amorphous Ga-Zn oxide (Ga:Zn = 1:1), O atom (bonded to 1 Ga and 2 Zn; 3.12 Å from the defect) at interstitial H (charge +1; as a hydroxyl; nearest metals Zn at 2.4 Å, Zn at 2.4 Å, Zn at 2.4 Å, Zn at 2.7 Å and Ga at 2.7 Å) / LAK on r2SCAN geometries (remark: such values missed their lab check; a learned potential made the glass) / ¹⁷O QCC (C_Q): 4.39 MHz
a-InGaO (In:Ga = 3:1), O atom (bonded to 3 In at 2.02 to 2.26 Å), defect-free, quenched sample 6 / r2SCAN with semicore states (remark: such values missed their lab check; a learned potential made the glass) / ¹⁷O QCC (C_Q): 5.32 MHz
a-Ga2O3, O atom (bonded to 3 Ga; 3.28 Å from the defect) at interstitial H (charge -1; as a hydroxyl; nearest metals Ga at 2.5 Å, Ga at 2.6 Å, Ga at 3.1 Å, Ga at 3.1 Å and Ga at 3.2 Å) / HSE06 on r2SCAN geometries (remark: such values missed their lab check; a learned potential made the glass; metals trap two of the electrons; includes a lasting rearrangement of the glass) / ¹⁷O QCC (C_Q): 6.45 MHz
amorphous Ga-Zn oxide (Ga:Zn = 1:5), O atom (bonded to 4 Zn; 3.99 Å from the defect) at an O vacancy (charge +2; the missing O was bonded to 4 Zn; nearest metals Zn at 2.3 Å, Zn at 2.4 Å, Zn at 2.6 Å, Zn at 3.3 Å and Zn at 3.4 Å) / LAK on r2SCAN geometries (remark: such values missed their lab check; a learned potential made the glass) / ¹⁷O QCC (C_Q): 0.86 MHz
a-InZnO (In:Zn = 5:1), O atom (bonded to 4 In at 2.12 to 2.26 Å), defect-free, quenched sample 4 / r2SCAN with semicore states (remark: such values missed their lab check; a learned potential made the glass) / ¹⁷O QCC (C_Q): 2.09 MHz
amorphous multicomponent oxide with In, Ga and Zn cations in a mole ratio of 3:1:1, O atom (bonded to 2 In and 2 Zn; 3.17 Å from the defect) at interstitial H (charge +1; as a hydroxyl; nearest metals In at 2.4 Å, Zn at 2.5 Å, Zn at 2.6 Å, In at 2.6 Å and In at 2.6 Å) / HSE06 on r2SCAN geometries (remark: such values missed their lab check; a learned potential made the glass) / ¹⁷O QCC (C_Q): 3.34 MHz
a-GaZnO (Ga:Zn = 5:1), O atom (bonded to 3 Ga at 1.85 to 1.87 Å), defect-free, quenched sample 6 / LAK on r2SCAN geometries (remark: such values missed their lab check; a learned potential made the glass) / ¹⁷O QCC (C_Q): 4.28 MHz
a-InGaZnO4, O atom (bonded to 1 In and 2 Ga; 3.08 Å from the defect) at an O vacancy with one H 2.4 Å away (charge -1; as H on metal; the missing O was bonded to 3 In and 1 Ga; the metals nearest to the vacant site are Ga at 1.4 Å, In at 1.9 Å, In at 2.1 Å, In at 2.5 Å and Ga at 3.4 Å) / HSE06 on r2SCAN geometries (remark: such values missed their lab check; a learned potential made the glass; it may ionize in a larger cell; metals trap two of the electrons, and in HSE06 such forms are almost never as stable as charge +1) / ¹⁷O QCC (C_Q): 3.78 MHz